First-principles data

| formula | symmetry | case | method | remark | E_form [eV] |
|---|---|---|---|---|---|
| monoclinic Ge₂Si | P2₁, #4 | neutral silicon vacancy (site 1 of 2), 24-atom cell, Si-rich growth conditions | MS2 | doubtful: it includes the strain energy of another functional's geometry | 2.5 |
| orthorhombic ZrFe₂O₅ | Cmcm, #63 | neutral oxygen vacancy (next to 3 Fe and 1 Zr), 48-atom simulation cell, with respect to the elemental phases | r2SCAN+rVV10 | doubtful: it includes the strain energy of another functional's geometry | 4.2 |
| hexagonal Ru₅Si₃ | P6₃/mcm, #193 | neutral silicon on the ruthenium site (14-fold site), 32-atom cell, Ru-rich growth conditions | DFT-HSE06 | doubtful: it includes the strain energy of another functional's geometry | 1.8 |
| CuSO3 | C2/m | neutral O vacancy (3-fold site), 30-atom cell, from the pure elements | SCAN+rVV10 | doubtful: it includes the strain energy of another functional's geometry | 3.0 |